Calculated properties

Formula  Case  Method  Remark  Ta 4f7/2 BE (vs. EF, one-point calibration to experiment) [eV]
bare, distorted (100) surface of cubic TaN  surface Ta atom (bonded to 5 N, and to Cl of the adsorbate; 0.6 Å below the adsorbate-free surface's top heavy atom; one of 3 alike) beside reacted InCl3 (split into Cl2In (on Ta) and Cl (on Ta)), coverage 0.65 per nm²  RPBE ΔSCF on r2SCAN+rVV10 geometries  its lab check passed, but had no case like this; the thin slab distorts; the surface is metastable, as it has a lower form; the slab is probably too thin, so it may be 0.4 eV off; its calibration, in a metal, may not carry over; other products may be lower  23.93